Computed values

compound  space group  method  volume [Å³/atom]
Ta$_{3}$Nb$_{4}$  I4/mmm, #139  DFT (r2SCAN)  18